DFT results

formula & system & method & remark & ¹⁷O quadrupole coupling C_Q (eQV_zz/h) [MHz] \\
\hline
a-In-Ga-O (cation ratio In:Ga = 3:1) & O atom (bonded to 2 In and 1 Ga; 2.56 Å from the defect) at interstitial H (charge -1; as H on metal; nearest metals In at 1.8 Å, In at 2.0 Å, Ga at 2.9 Å, In at 3.1 Å and In at 3.3 Å) & HSE06 on r2SCAN geometries & such values missed their lab check; a learned potential made the glass; usually not the lowest form at this charge & 4.80 \\